DFT results

DFT (LDA) predicts that CdSnGeZnO4 [Pm] (remark: doubtful) has an electron effective mass of 0.18 m_e.